Calculated properties

Compound	Case	Theory	Remark	log10 θ_mol,eq (fractional, non-reactive) at 250 °C
SiOCH, modeled as methylated amorphous SiO2 with 2.8 Si-CH3 and 1.4 OH per nm²	GeCl4 adsorbed, lateral cell area 1.45 nm², under 10 Pa of gas	transition-state theory on optB88-vdW//r2SCAN+rVV10	not checked against measurements; one patch of a glass that a learned potential made; the slab may have a lower form	-6.7